r2SCAN with independent particles and HSE06's gap, at long wavelengths predicts that orthorhombic ordered Sb2Te1.5S1.5 [Pmc21] has an IPA birefringence Δn(0) in the static limit of 0.547 and a static refractive index in the independent-particle approximation of 4.08.